Computed values

Crystal	Space group	System	Theory	Result
SrCoCuZn	R3m	-	optB88-vdW	N(E) within ~0.2 eV of EF 0.869 states/eV per atom; mean magnitude of the group velocity on the Fermi surface 2.626 10⁵ m/s; spin polarisation in the vicinity of the Fermi level -24.14 %; maximum local spin moment 0.456 Bohr magnetons
ZrRuSi	P6̄2m	[112̄0] axis strained uniaxially by +1.5%	WC	N(E) within ~0.2 eV of EF 0.482 states/eV per atom